formula  space group  case  functional  remark  result
Ni5Ba2Ge4  C2/m, No. 12  +0.8% (010) biaxial strain  GGA-PBEsol  -  density of states within about 0.4 eV of the Fermi level 0.594 states/eV per atom; energy relative to the unstrained cell 1.133 meV/atom; mean in-plane stress, positive in tension 1.187 GPa
Pb3ZrNb2O9  Cmmm  on the lattice of Pb3ZrTi2O9  DFT-LDA  -  density of states within about 0.4 eV of the Fermi level 0.307 states/eV per atom
PbSi11  P3m1  -  DFT-LDA  doubtful  density of states within about 0.4 eV of the Fermi level 0.086 states/eV per atom
PdN6H12O4  C2/m, No. 12  +3.6% biaxial strain parallel to (001), zero out-of-plane strain  rev-vdW-DF2  -  density of states within about 0.4 eV of the Fermi level 0.232 states/eV per atom; energy relative to the unstrained cell 1.240 meV/atom; mean in-plane stress, positive in tension 1.277 GPa
HfVSe4  Pc  -  r²SCAN  -  density of states within about 0.4 eV of the Fermi level 0.380 states/eV per atom; spin polarisation near the Fermi level 71.55 %; largest spin moment on one atom 1.691 μB
Sn2Nb  Fddd, No. 70  [010] axis strained uniaxially by -0.5%  r²SCAN  -  density of states within about 0.4 eV of the Fermi level 0.467 states/eV per atom
PdPt7GeSi7  Pm, No. 6  -  r²SCAN  -  density of states within about 0.4 eV of the Fermi level 0.236 states/eV per atom
Cr4ZrHfN6  P3m1, No. 156  -  GGA-PBE  -  density of states within about 0.4 eV of the Fermi level 0.384 states/eV per atom; spin polarisation near the Fermi level 12.53 %; largest spin moment on one atom 2.735 μB
VSiC2  P3m1  on the lattice of NbSiC2  r²SCAN  -  density of states within about 0.4 eV of the Fermi level 0.399 states/eV per atom; spin polarisation near the Fermi level 77.53 %; largest spin moment on one atom 0.874 μB
VTa2MoO8  Cm, No. 8  +1% (001) biaxial strain  GGA-PBE  -  density of states within about 0.4 eV of the Fermi level 0.311 states/eV per atom; spin polarisation near the Fermi level -17.26 %; largest spin moment on one atom 1.459 μB; energy relative to the unstrained cell 2.047 meV/atom; mean in-plane stress, positive in tension 1.657 GPa
TiHfN2  P4/mmm, No. 123  +4.5% shear, axes [110] and [001]  GGA-PBE  -  density of states within about 0.4 eV of the Fermi level 0.382 states/eV per atom; energy relative to the unstrained cell 9.700 meV/atom; shear stress 6.237 GPa
NbV2TiO8  Pmmm, No. 47  [100] axis strained uniaxially by -1.6%  DFT-LDA  -  density of states within about 0.4 eV of the Fermi level 0.508 states/eV per atom; spin polarisation near the Fermi level 64.74 %; largest spin moment on one atom 1.141 μB